Experiment gives La2Al2O6 (R-3c) a formation enthalpy of -3588 kJ/mol (298 K). SevenNet-0 (machine-learned potential) predicts that lanthanum aluminate (LaAlO3) (space group No. 194) has an E_f of -3.13 eV atom⁻¹.
HSE06 gives CaCuZn (space group Imma) an E_f of -0.14 eV atom⁻¹.
HSE06 gives YScCSe (space group No. 164) an E_f of -1.35 eV atom⁻¹.
HSE06 predicts that LaNiAs (space group No. 109) has an E_f of -1.24 eV atom⁻¹.
optPBE-vdW gives CuHg2GaTeS3 (space group No. 8) an E_f of -0.32 eV atom⁻¹.
optB88-vdW gives YGeTe (space group P4/nmm) an E_f of -0.97 eV atom⁻¹.
PET-OMat-S (machine-learned potential) gives NbCoPb (space group F-43m) an E_f of 0.05 eV atom⁻¹.
PET-OMAD-S (machine-learned potential) predicts that CaLu3 (space group P-6m2) has an E_f of 0.09 eV atom⁻¹.
rVV10 predicts that Ti2MoS4Se2 (space group P-6m2) has an E_f of -1.05 eV atom⁻¹.
PBEsol gives PtCuAl4 (space group R-3m) an E_f of -0.53 eV atom⁻¹.
r2SCAN+D3(BJ) gives HfSn3S6Te2 (space group No. 156) an E_f of -0.71 eV atom⁻¹.
r2SCAN predicts that BaSr2H3O3Br3 (space group No. 146) has an E_f of -2.24 eV atom⁻¹.
MACE-MPA-0 (machine-learned potential) predicts that BeAg2SnTeSe3 (space group P1) has an E_f of -0.34 eV atom⁻¹.
vdW-DF3-opt2 predicts that Ta2Pd (space group P4/nmm) has an E_f of -0.26 eV atom⁻¹.
PBEsol gives HfRhNiSn (space group No. 216) an E_f of -0.63 eV atom⁻¹.
HSE06 predicts that ZnAgAsO4 (space group No. 63) has an E_f of -1.11 eV atom⁻¹.